| Crystal | Symmetry | System | Method | Result | experimental value |
|---|---|---|---|---|---|
| Sr₂OI₂ | Ibam, orthorhombic | - | DFT (PBE) | density ρ 4.49 g/cm^3; energy relative to competing phases -24 meV per atom; cohesive energy E_c 3.95 eV/atom | - |
| PbSrBa | F4̄3m, cubic | - | r2SCAN meta-GGA | density ρ 5.04 g/cm^3; energy relative to competing phases 71 meV per atom; cohesive energy E_c 2.90 eV/atom | - |
| Al₃Pd₂Ca | P6/mmm, hexagonal | - | DFT (PBE) | density ρ 5.07 g/cm^3; energy relative to competing phases -23 meV per atom; cohesive energy E_c 4.04 eV/atom; density of states at the Fermi energy 0.37 per eV per atom | - |
| tribarium dinitride (Ba₃N₂) | P3̄m1, trigonal | - | r2SCAN meta-GGA | density ρ 4.75 g/cm^3; cohesive energy E_c 3.68 eV/atom; density of states at the Fermi energy 0.519 per eV per atom | Ba3N2 (phase not stated): density 4.783 g/cm³ (298 K) |
| Ti₂CuKS₄ | R3̄m, rhombohedral | - | r2SCAN meta-GGA | density ρ 3.76 g/cm^3; energy relative to competing phases 116 meV per atom; cohesive energy E_c 4.56 eV/atom; density of states at the Fermi energy 0.32 per eV per atom | - |
| Nb₅Si₄ | Cmce, orthorhombic | - | r2SCAN meta-GGA | density ρ 6.56 g/cm^3; energy relative to competing phases 99 meV per atom; cohesive energy E_c 6.24 eV/atom; density of states at the Fermi energy 0.67 per eV per atom | - |
| MgCu2 | P6/mmm | - | r2SCAN meta-GGA | density ρ 5.96 g/cm^3; cohesive energy E_c 3.16 eV/atom; density of states at the Fermi energy 0.346 per eV per atom | MgCu2 (Fd-3m): density 5.76 g/cm³ (single crystal, 298 K) |
| HfNiAl4 | Cmcm | - | DFT (PBE) | density ρ 5.97 g/cm^3; energy relative to competing phases 82 meV per atom; cohesive energy E_c 4.56 eV/atom; density of states at the Fermi energy 0.32 per eV per atom | - |
| Al₂Cu₂MgHo | C222₁, orthorhombic | - | r2SCAN meta-GGA | density ρ 6.09 g/cm^3; energy relative to competing phases 85 meV per atom; density of states at the Fermi energy 0.32 per eV per atom | - |
| calcite-type scandium orthoborate | R3̄c, rhombohedral | - | r2SCAN meta-GGA | density ρ 3.44 g/cm^3; energy relative to competing phases -18 meV per atom; cohesive energy E_c 7.02 eV/atom | density 3.45 g/cm³ (calcite type) |
| HgNiLaH₂ | P6₃/mmc, hexagonal | - | r2SCAN meta-GGA | density ρ 8.99 g/cm^3; energy relative to competing phases 36 meV per atom; cohesive energy E_c 3.22 eV/atom; density of states at the Fermi energy 0.55 per eV per atom | - |
| CsPdF5 | P1 | no spin | r2SCAN+rVV10 | density ρ 4.74 g/cm^3; cohesive energy E_c 3.44 eV/atom | - |
| Na3N | Pm-3m | - | r2SCAN meta-GGA | density ρ 1.32 g/cm^3; energy relative to competing phases 248 meV per atom; cohesive energy E_c 1.81 eV/atom; density of states at the Fermi energy 0.11 per eV per atom | - |
| K2TiO3 | Cmc21 | - | r2SCAN meta-GGA | density ρ 2.53 g/cm^3; cohesive energy E_c 5.11 eV/atom | K2TiO3 (orthorhombic, Cmcm): density 3.1 g/cm³ (298 K) |
| Ba2CuF6 | Cmce | - | DFT (PBE) | density ρ 5.22 g/cm^3; energy relative to competing phases 12 meV per atom; cohesive energy E_c 4.69 eV/atom | - |
| Li2ZrS3 | C2/m | - | r2SCAN meta-GGA | density ρ 3.07 g/cm^3; energy relative to competing phases 24 meV per atom; cohesive energy E_c 4.66 eV/atom | - |
| V₆Zn₂CdO₁₂ | I4̄, tetragonal | - | r2SCAN+U | density ρ 5.31 g/cm^3; energy relative to competing phases 8 meV per atom | - |
| Ta₂Ca₄O₉ | P3, trigonal | - | r2SCAN meta-GGA | density ρ 5.57 g/cm^3; energy relative to competing phases 54 meV per atom; cohesive energy E_c 6.61 eV/atom | - |
| ZnPt₂Fe | P4/mmm, tetragonal | - | r2SCAN meta-GGA | density ρ 15.04 g/cm^3; energy relative to competing phases 47 meV per atom; cohesive energy E_c 4.81 eV/atom; density of states at the Fermi energy 0.72 per eV per atom | - |
| Ca3LaSbTe3 | P42/mcm | - | r2SCAN meta-GGA | density ρ 4.74 g/cm^3; energy relative to competing phases 20 meV per atom; cohesive energy E_c 4.25 eV/atom | - |
| Li3AsO4 | I-42m | - | DFT (PBE) | density ρ 3.07 g/cm^3; cohesive energy E_c 4.45 eV/atom | Li3AsO4 (orthorhombic, Pnma): density 3.07 g/cm³ |
| MoLa₂LiO₆ | P2₁/c, monoclinic | - | r2SCAN+U | density ρ 6.27 g/cm^3; energy relative to competing phases -4 meV per atom | - |
| AlSc₂Si₂ | P4/mbm, tetragonal | - | DFT (PBE) | density ρ 3.29 g/cm^3; energy relative to competing phases -22 meV per atom; cohesive energy E_c 4.87 eV/atom; density of states at the Fermi energy 0.33 per eV per atom | - |
| CaMn4Fe3O12 | Im-3 | - | r2SCAN meta-GGA | density ρ 5.29 g/cm^3; energy relative to competing phases 91 meV per atom; cohesive energy E_c 5.14 eV/atom; density of states at the Fermi energy 0.27 per eV per atom | - |
| TiZr₂Cl₆ | Cm, monoclinic | - | r2SCAN+rVV10 | density ρ 3.94 g/cm^3; energy relative to competing phases 9 meV per atom; cohesive energy E_c 4.72 eV/atom | - |
| caesium sodium bismuth chloride (Cs₂NaBiCl₆) | Fm3̄m, cubic | - | DFT (PBE) | density ρ 3.49 g/cm^3; energy relative to competing phases -4 meV per atom; cohesive energy E_c 3.02 eV/atom | - |
| lithium metaniobate (LiNbO₃) | Cmme, orthorhombic | - | r2SCAN meta-GGA | density ρ 2.66 g/cm^3; energy relative to competing phases 166 meV per atom; cohesive energy E_c 5.94 eV/atom | LiNbO3 (trigonal, R3c): density 4.64 g/cm³ (X-ray density) |
| LuCuP2Se6 | P21 | - | r2SCAN+rVV10 | density ρ 5.10 g/cm^3; energy relative to competing phases -4 meV per atom; cohesive energy E_c 3.83 eV/atom | - |
| Ni₉Si₄B₂ | I4̄2m, tetragonal | - | r2SCAN meta-GGA | density ρ 7.25 g/cm^3; energy relative to competing phases -3 meV per atom; cohesive energy E_c 5.32 eV/atom; density of states at the Fermi energy 0.33 per eV per atom | - |
| RhTe₆ | R3̄, rhombohedral | - | r2SCAN+rVV10 | density ρ 7.47 g/cm^3; energy relative to competing phases 49 meV per atom; cohesive energy E_c 3.14 eV/atom; density of states at the Fermi energy 0.47 per eV per atom | - |
| Cs2Zn3Se4 | Ibam | - | DFT (PBE) | density ρ 4.79 g/cm^3; energy relative to competing phases -28 meV per atom; cohesive energy E_c 2.62 eV/atom | - |
| cupric ferrite (CuFe₂O₄) | P2₁/m, monoclinic | - | r2SCAN meta-GGA | density ρ 5.33 g/cm^3; energy relative to competing phases 55 meV per atom; cohesive energy E_c 4.88 eV/atom | CuFe2O4 (phase not stated): density 5.42 g/cm³ (X-ray density) |